DFT results

Within PBEsol, LaPdSi (space group P63/mmc) is found to have an elastic constant C33 of 114.8 GPa, an elastic constant C44 of 30.17 GPa, a Drude plasma energy (mean over directions) of 4.433 eV, a Drude plasma energy (in the basal plane) of 5.157 eV, a Drude plasma energy (along c) of 2.404 eV and a resistivity times mean free path, ρλ (mean over directions) of 12.06 10⁻¹⁶ Ω m².